First-principles data

HfWN2 in C2/m by PBEsol => cell volume per atom 11 Å³/atom
CoPt2NiSi4 in Pm, P = 6 GPa by rev-vdW-DF2 => cell volume per atom 13 Å³/atom
Ta3CN2 in Cm by PBEsol => cell volume per atom 11 Å³/atom
ordered SrHf0.5Zr0.5O3 in P4/mmm by WC => cell volume per atom 14 Å³/atom